compound  symmetry  case  theory  remark  result
BeMgO₂  P3m1, no. 156  neutral oxygen vacancy (next to 3 Be and 1 Mg), 36-atom cell  HSE06@PBE  -  computed widest band gap in the vicinity of the Fermi level 3.588 eV; computed ε(lowest unoccupied) − ε(highest occupied) 2.590 eV
CsCaBr₃  P6₃/mmc, no. 194  neutral calcium vacancy, 30-atom cell  DFT-PBEsol  doubtful: the cell's symmetry or starting geometry may have kept it from a lower structure  maximum site-projected spin moment 0.190 μB
Al₃Sb₂As(11-20)  P3m1, no. 156  8.6 Å film  SCAN  doubtful: it includes the strain energy of another functional's geometry  E_surf 0.66 J/m^2
Ga₂TeSe  -  2D sheet  r2SCAN+D3(BJ)  doubtful  CBM depth below vacuum 3.59 eV
LaLuO3  P3m1  (11-20) surface, 3.8 Å film  MACE-MPA-0 (machine-learned potential)  -  E_surf 1.00 J/m^2
NiCuAl  P3m1, no. 156  nickel-site zinc, 1 in 9  MACE-MPA-0 (machine-learned potential)  -  substitution energy 0.01 eV
ZnGeCSe(11-20)  R3m, no. 160  3.5 Å film  vdW-DF2  doubtful: it includes the strain energy of another functional's geometry  E_surf 0.34 J/m^2
Nb₄S₃Se₄Te  Cm, no. 8  -  r2SCAN+D3(BJ)  -  average distance from Nb to its 6 nearest neighbors 2.576 Å
CeZnSbO(100)  P4/nmm, no. 129  6.1 Å film  DFT-PBEsol  -  workfunction 3.03 eV
ZrTi₄N₅  R-3m, no. 166  -  DFT-PBEsol  -  a-axis length 3.024 Å; cell length c 37.09 Å
TiWO₅  Pmn2₁, no. 31  -  DFT (LDA)  -  electron band mass 0.79 m0
TiSb₂  I4/mcm, no. 140  titanium-site molybdenum, 1 in 8  PET-OMat-S (machine-learned potential)  -  substitution energy 1.38 eV